Task: estimate the r2SCAN result for Ga2Al5Sb7 (R3m).
Answer: CBM effective mass 0.13 m_0

Q: What does vdW-DF3-opt2 give for cubic CaBa2H6 (Fm-3m)?
A: The CBM effective mass is 0.40 m_0.

Task: estimate the PBEsol result for tetragonal CdTl2F4 (I4/mmm).
Answer: CBM effective mass 0.56 m_0

Q: What does rSCAN give for orthorhombic Zn3CdSTe3 (Amm2)?
A: The CBM effective mass is 0.14 m_0.

Task: estimate the vdW-DF3-opt2 result for orthorhombic Nb2MgO6 (Amm2) (remark: doubtful).
Answer: CBM effective mass 1.73 m_0

Q: What does PBEsol give for orthorhombic Y2S2Se (Immm)?
A: The CBM effective mass is 0.42 m_0.

Q: What does r2SCAN+rVV10 give for BaMoO4 (I41/amd)?
A: The CBM effective mass is 1.07 m_0.

Q: What does WC give for monoclinic Ga4SeS3Te2 (Cm) (remark: doubtful)?
A: The CBM effective mass is 0.40 m_0.

Q: What does LDA give for tetragonal NbAg2LiSe4 (P-42m)?
A: The CBM effective mass is 1.02 m_0.

Task: estimate the optB88-vdW result for rhombohedral PbBaSe2 (R-3m).
Answer: CBM effective mass 0.23 m_0

Q: What does r2SCAN give for orthorhombic CaO3 (Aea2)?
A: The CBM effective mass is 1.41 m_0.

Task: estimate the r2SCAN result for Cd5SSe4 (R3m).
Answer: CBM effective mass 0.10 m_0

Q: What does r2SCAN give for hexagonal BiBeLi (P6_3mc)?
A: The CBM effective mass is 0.34 m_0.

Task: estimate the SCAN+rVV10 result for rhombohedral Sc2MgO4 (R3m).
Answer: CBM effective mass 0.97 m_0

Task: estimate the LDA result for trigonal Ge5Si7 (P3m1).
Answer: CBM effective mass 0.26 m_0

Task: estimate the mBJ result for trigonal ZnCdMg4O6 (P-3m1).
Answer: CBM effective mass 0.65 m_0

Task: estimate the r2SCAN result for Pb4SnTe5 (I4/mmm).
Answer: CBM effective mass 0.15 m_0

Q: What does PBEsol give for orthorhombic Cd3BeSe2Te2 (Cmm2)?
A: The CBM effective mass is 0.10 m_0.

Task: estimate the PBEsol result for tetragonal SnZn4SiO8 (I-4).
Answer: CBM effective mass 0.26 m_0

Q: What does PBEsol give for YPb2BiO6 (C2/m)?
A: The CBM effective mass is 0.51 m_0.

Q: What does HSE06 give for Lu3AgO6 (P2/m)?
A: The CBM effective mass is 0.88 m_0.

Task: estimate the LDA result for trigonal ScKS2 (P-3m1).
Answer: CBM effective mass 0.71 m_0

Q: What does r2SCAN give for cubic AgSr2As (Fm-3m) (remark: doubtful: the gap is so narrow that the bands may be inverted)?
A: The CBM effective mass is 0.15 m_0.

Task: estimate the r2SCAN result for Zn3WN4 (I-42m).
Answer: CBM effective mass 0.66 m_0

Q: What does HSE06 give for trigonal GaSb3N3As (P3m1) (remark: doubtful: this method may have relaxed the cell to another structure than the given one)?
A: The CBM effective mass is 0.15 m_0.

Task: estimate the r2SCAN+D4 result for MgCd2ZnSe4 (R3m).
Answer: CBM effective mass 0.13 m_0

Q: What does PBEsol give for YTaN2O (Pmc21)?
A: The CBM effective mass is 0.61 m_0.

Task: estimate the PBEsol result for MgAg2GeS4 (I-42m).
Answer: CBM effective mass 0.16 m_0

Task: estimate the TASK result for monoclinic AlGaB2N4 (Cm).
Answer: CBM effective mass 0.43 m_0

Q: What does GFN1-xTB (tight binding) give for rhombohedral B2NP (R3m)?
A: The CBM effective mass is 0.70 m_0.

Task: estimate the mBEEF result for monoclinic Zn2CdBeTe4 (Cm).
Answer: CBM effective mass 0.14 m_0

Task: estimate the TASK result for monoclinic NbBiO4 (C2/c).
Answer: CBM effective mass 1.26 m_0